Simulation summary

Crystal & Symmetry & Functional & Net moment [μB per atom] \\
\hline
tetragonal intermetallic Mn3Co2Ni & P4/mmm, no. 123 & PBE & 2.15 \\